Calculated properties

[PBEsol ΔSCF on r2SCAN geometries] tetragonal strontium titanium trioxide, Nb_Ti–Al_Ti, charge 0, atom: Al with 6 O at 1.92 to 1.93 Å, part of the defect (remark: such values missed their lab check, which had only other elements): Al 2p XPS chemical shift vs. Al on the Ti site (q = -1) = 0.00 eV
[PBEsol ΔSCF on HSE06 geometries] polar-oriented Al0.25Ga0.75N with Si3N4 overlayers, Al atom (bonded to 3 N at 1.86 to 1.90 Å and 1 Se at 2.38 Å; bonded to the added Se; 1.0 Å into the Al0.25Ga0.75N from the interface at the metal face (0001) of Al0.25Ga0.75N) at an N dangling bond (backed by two Si and one Al) with Se in place of the N (charge +2; 1.4 Å into the amorphous Si3N4 from the interface at the metal face (0001) of Al0.25Ga0.75N) in a stack (remark: atoms' shifts narrowly missed their lab check; one small model of the interface; includes a wider rearrangement of the stack; its carriers may lie in a trap of the stack's own; a bond of the stack has broken; the frozen core made Al's shifts 12% off in test molecules): Al 2p CLS vs. the same atom with the defect absent = 0.35 eV, ΔEB^initial(Al 2p) vs. the same atom without the defect = 0.50 eV, final-state contribution to the Al 2p core-level shift relative to the same atom without the defect = -0.15 eV